At the LAK on r²SCAN geometries level, an In atom (with a share of the trapped electrons; neighbours O at 2.06, 2.08 and 2.15 Å; nearest metal In at 2.77 Å; 2.06 Å from the defect) at an O vacancy holding one H (charge -1; as H on metal; the missing O was bonded to 2 In and 1 Zn; nearest metals In at 2.1 Å, In at 2.1 Å, Zn at 2.2 Å, Zn at 2.7 Å and Zn at 3.6 Å) in amorphous InGaZnO4 of low density (4.75 g/cm³) (remark: such values missed their lab check, which had only other elements; a learned potential made the glass; metals trap two of the electrons, and in HSE06 such forms are almost never as stable as charge +1) shows a quadrupole coupling constant C_Q of ¹¹⁵In of -248 MHz and an electric-field-gradient (EFG) asymmetry η of 0.41.